Computed values

Task: estimate the DFT-PBE result for Ga substituting for Ge (site 1 of 5) in Ge5SiN8 (Pm) (1 in 10) (remark: doubtful: the moment doesn't fit the electron count, so bands are partly filled on this k-mesh).
Answer: calculated widest DOS gap near the Fermi level E_F 2.071 eV and calculated energy separation between the highest filled and lowest empty states 0.000 eV

Q: What does DFT-HSE06 give for beta-Ge₃N₄?
A: The calculated widest DOS gap near the Fermi level E_F is 3.400 eV and the calculated energy separation between the highest filled and lowest empty states is 3.400 eV.

Q: What does WC give for rhombohedral CdInAlO₄ (R3m)?
A: The calculated widest DOS gap near the Fermi level E_F is 0.818 eV and the calculated energy separation between the highest filled and lowest empty states is 0.818 eV.

Task: estimate the PBE+D3(BJ) result for silicon incorporated on the antimony sublattice (SiSb) (next to 1 Al and 3 Ga) in trigonal GaAl₂Sb₃ (P3m1) (1 of 12 replaced).
Answer: calculated widest DOS gap near the Fermi level E_F 0.688 eV and calculated energy separation between the highest filled and lowest empty states 0.000 eV

Q: What does DFT-HSE06 give for B4NP3 (Pmm2)?
A: The calculated widest DOS gap near the Fermi level E_F is 1.498 eV and the calculated energy separation between the highest filled and lowest empty states is 1.498 eV.

Q: What does PBEsol+D3(BJ) give for a neutral Zn vacancy in Mg4ZnO5 (R-3m) (40-atom cell)?
A: The calculated widest DOS gap near the Fermi level E_F is 3.764 eV and the calculated energy separation between the highest filled and lowest empty states is 0.000 eV.

Q: What does PBE0@PBE give for a neutral missing oxygen atom (VO) (site 1 of 3) in orthorhombic As₂O₅ (Fdd2) (28-atom supercell)?
A: The calculated widest DOS gap near the Fermi level E_F is 4.905 eV and the calculated energy separation between the highest filled and lowest empty states is 4.905 eV.

Q: What does HSE06@PBE give for neutral interstitial oxygen (Oᵢ) in monoclinic ordered Ge₀.₅Si₀.₅O₂ (P2₁/c) (36-atom supercell)?
A: The calculated widest DOS gap near the Fermi level E_F is 5.000 eV and the calculated energy separation between the highest filled and lowest empty states is 5.000 eV.

Q: What does SCAN give for chlorine incorporated on the sulfur sublattice (ClS) (site 3 of 3) in monoclinic KLaSiS₄ (P2₁/m) (6.25% Cl-doped)?
A: The calculated widest DOS gap near the Fermi level E_F is 3.113 eV and the calculated energy separation between the highest filled and lowest empty states is 0.000 eV.

Q: What does PBE0+D3(BJ)-ATM give for ScInSi2O7 (C2)?
A: The calculated widest DOS gap near the Fermi level E_F is 6.241 eV and the calculated energy separation between the highest filled and lowest empty states is 6.241 eV.

Q: What does DFT-PBE give for a neutral missing zinc atom (VZn) (site 1 of 5) in rhombohedral Mg₂Zn₅O₇ (R3m) (42-atom supercell) (remark: doubtful: the moment doesn't fit the electron count, so bands are partly filled on this k-mesh)?
A: The calculated widest DOS gap near the Fermi level E_F is 0.947 eV and the calculated energy separation between the highest filled and lowest empty states is 0.000 eV.

Q: What does PBEsol0 give for trigonal ScGe₂SbTe₅ (P3m1)?
A: The calculated widest DOS gap near the Fermi level E_F is 1.286 eV and the calculated energy separation between the highest filled and lowest empty states is 1.286 eV.